Within DFT (r2SCAN), SmCuAl (space group P-62m) is found to have a stiffness matrix element C11 of 120 GPa, a stiffness matrix element C12 of 52.3 GPa, a stiffness matrix element C13 of 68.3 GPa, a stiffness matrix element C33 of 118 GPa and a stiffness matrix element C44 of 55.9 GPa.